[PET-OMAD-S (machine-learned potential)] MgHfP2 [R-3m], Se_P center, 1 in every 14 substituted: energy of substitution = -0.86 eV